PBEsol gives Na<sub>4</sub>H<sub>4</sub>Cl<sub>5</sub>F<sub>3</sub> (space group Cm) a formation energy of -1.6 eV atom⁻¹. SevenNet-l3i5+D3(BJ) (machine-learned potential) gives In<sub>4</sub>Se<sub>3</sub>S (space group P3m1) a formation energy of -0.5 eV atom⁻¹. PET-OMat-S (machine-learned potential) gives AgFeSc<sub>2</sub> (space group P4/mmm) a formation energy of -0.2 eV atom⁻¹. r²SCAN+SOC predicts that WPd9Zn2 (space group P4/mmm) has a formation energy of -0.3 eV atom⁻¹. r²SCAN+rVV10 gives MoNbSe<sub>2</sub>Te<sub>2</sub> (space group Cm) (remark: doubtful: it includes the strain energy of another functional's geometry) a formation energy of -0.6 eV atom⁻¹. MACE-MPA-0 (machine-learned potential) predicts that Ni<sub>9</sub>PtCo<sub>2</sub> (space group P-3m1) has a formation energy of 0.0 eV atom⁻¹. r2SCAN gives Sc<sub>5</sub>SiSeS<sub>3</sub> (space group Cm) a formation energy of -1.8 eV atom⁻¹. vdW-DF3-opt2 predicts that Y3IrAg2 (space group P-3m1) (remark: doubtful: it includes the strain energy of another functional's geometry) has a formation energy of -0.6 eV atom⁻¹. r²SCAN+D4 predicts that As<sub>2</sub>Te<sub>2</sub>S (space group C2/m) (remark: doubtful: it includes the strain energy of another functional's geometry) has a formation energy of 0.0 eV atom⁻¹. r2SCAN gives ZrPdNiSn (space group F-43m) a formation energy of -0.6 eV atom⁻¹. SOGGA predicts that Cd<sub>2</sub>Mg<sub>2</sub>TeS<sub>3</sub> (space group Cm) has a formation energy of -0.8 eV atom⁻¹. PET-OMat-S (machine-learned potential) gives Pb<sub>2</sub>Fe<sub>3</sub>Ge (space group P-6m2) a formation energy of 0.2 eV atom⁻¹. HSE06 predicts that Cd<sub>4</sub>As<sub>3</sub>P<sub>5</sub> (space group P1) has a formation energy of -0.2 eV atom⁻¹. r2SCAN predicts that LuSeO<sub>3</sub>F (space group P2<sub>1</sub>/m) has a formation energy of -2.5 eV atom⁻¹. PET-OMat-S (machine-learned potential) gives Co7Ag3 (space group Amm2) a formation energy of 0.3 eV atom⁻¹. PBEsol predicts that Y<sub>5</sub>LaPSb<sub>5</sub> (space group Cm) has a formation energy of -1.3 eV atom⁻¹. PET-OMAD-S (machine-learned potential) gives Sn<sub>2</sub>SiGe<sub>5</sub>C<sub>2</sub> (space group Cm) a formation energy of 0.4 eV atom⁻¹. MS0 predicts that Ti<sub>2</sub>ZrN<sub>4</sub> (space group Cmcm) (remark: doubtful: it includes the strain energy of another functional's geometry) has a formation energy of -1.6 eV atom⁻¹. MACE-MPA-0 (machine-learned potential) predicts that Al<sub>6</sub>Cu<sub>5</sub>Ni (space group Cmmm) has a formation energy of -0.3 eV atom⁻¹. HSE06 predicts that SnWV (space group I4/mmm) (remark: doubtful: it includes the strain energy of another functional's geometry) has a formation energy of 0.0 eV atom⁻¹. PET-OMAD-S (machine-learned potential) gives ullmannite-type BiIrTe a formation energy of -0.2 eV atom⁻¹. LDA predicts that CoMg<sub>4</sub> (space group C2/c) (remark: doubtful: it includes the strain energy of another functional's geometry) has a formation energy of 0.1 eV atom⁻¹. rVV10 gives CoIrMnGe (space group F-43m) (remark: doubtful: it includes the strain energy of another functional's geometry) a formation energy of -0.1 eV atom⁻¹. r2SCAN gives Pd<sub>2</sub>WNbSi<sub>2</sub> (space group P2<sub>1</sub>/m) a formation energy of -0.5 eV atom⁻¹. LDA predicts that CdNaRbTe<sub>2</sub> (space group Cccm) (remark: doubtful: it includes the strain energy of another functional's geometry) has a formation energy of -0.8 eV atom⁻¹. PET-OMat-S (machine-learned potential) gives Sn<sub>7</sub>GeS<sub>2</sub>Se<sub>4</sub>Te<sub>2</sub> (space group I4mm) a formation energy of -0.3 eV atom⁻¹. HSE06 gives Ir<sub>2</sub>WTi<sub>3</sub> (space group P4/mmm) (remark: doubtful: it includes the strain energy of another functional's geometry) a formation energy of -0.7 eV atom⁻¹. rMS-RPBEl predicts that Ti<sub>6</sub>Si<sub>2</sub>CF<sub>6</sub> (space group P-31m) (remark: doubtful: it includes the strain energy of another functional's geometry) has a formation energy of -1.7 eV atom⁻¹. PBEsol predicts that Ba<sub>3</sub>Na<sub>3</sub>AsSb<sub>2</sub> (space group P-62m) has a formation energy of -0.9 eV atom⁻¹. PBEsol gives ZnLiFrPo<sub>2</sub> (space group I-4m2) a formation energy of -0.7 eV atom⁻¹. SevenNet-l3i5 (machine-learned potential) predicts that Al<sub>2</sub>Ga<sub>4</sub>N<sub>3</sub>P<sub>3</sub> (space group R3) has a formation energy of -0.4 eV atom⁻¹. r2SCAN gives hexagonal tantalum disilicide a formation energy of -0.5 eV atom⁻¹. When TaSi2 (P6422) is measured, the formation enthalpy is -28.5 kcal/mol (hexagonal, 298 K).